PbSi5C6 (#156) by SevenNet-l3i5+D3(BJ) (machine-learned potential) (remark: without LO-TO splitting) => highest-frequency Γ mode without LO–TO splitting 913 cm^-1